Computed values

Calculations on the reaction CH2CH2CHC* → CHCH2CHC* + H* on Ir(211) with r2SCAN+rVV10//rev-vdW-DF2 (remark: the same calculation in rev-vdW-DF2 missed its lab check) yield an activation barrier from the adsorbed reactant of 0.34 eV.

Calculations on the dissociation of adsorbed HF into adsorbed F and H on Mo(110) with rev-vdW-DF2 (remark: this method missed its lab check) yield an activation barrier from the adsorbed reactant of 0.10 eV and an energy of the transition state relative to the gas-phase reactant of -0.21 eV.